DFT results

rev-vdW-DF2 predicts that N2O* on PF3-precovered Mo(110), 3.6 PF3 nm⁻² (cell cross-section 1.12 nm^2) (remark: an adsorbed state may be short-lived; only a state on top of the layer, and a chemisorbed one may have been missed; it may split as it lands) has a N-N bond length within the adsorbate of 1.14 Å and a N-O bond length within the adsorbate of 1.19 Å.